{"compound": "RuAl (CsCl-type) Σ9[1-10](221) STGB with S on Al sites", "system": "1.25 solutes per nm² of boundary", "method": "DFT (r2SCAN)", "minimum S-Ru distance [Å]": 2.20, "Bader charge of the S solute [e]": -0.75, "change in grain boundary normal expansion with respect to the clean boundary [Å]": 0.01}
{"compound": "S at the (10-11)[1-210] symmetric tilt grain boundary in hcp Ru", "system": "substituting for Ru, 1.52 solute atoms per nm²", "method": "DFT (r2SCAN)", "minimum S-Ru distance [Å]": 2.41, "Bader charge of the S solute [e]": -0.61, "change in grain boundary normal expansion with respect to the clean boundary [Å]": -0.03}